Simulation summary

1. Ag3Cu4Al3 in P3m1: EAM (force field) elastic constant C44 26.39 GPa, Poisson's ratio (Hill average) 0.372, longitudinal speed of sound in a polycrystal 4.587 km/s, transverse speed of sound in a polycrystal 2.073 km/s, elastic Debye temperature 281.8 K
2. rhombohedral HgSiSb₂ in #160: PET-OMAD-S (machine-learned potential) elastic constant C44 16.67 GPa